Calculations on Pd2LiH (I4/mmm, no. 139) with linear response in PBEsol yield a total EPC strength of 0.19.
Calculations on Cu2InGaS4 (I-42m) with r2SCAN yield a formation energy per atom of -0.68 eV atom⁻¹.
Calculations on Sr8H8I5Br3 (Pm, no. 6) with r²SCAN+rVV10 yield a theoretical density of 4.55 g/cm3, a ΔE vs. competing phases of 9 meV per atom and an energy of cohesion of 3.39 eV atom⁻¹.
With r²SCAN+D4, we obtain for Nb2Mo2O11 (C2/m) (remark: without LO-TO splitting) a maximum zone-center phonon frequency (no LO-TO splitting) of 1045 1/cm.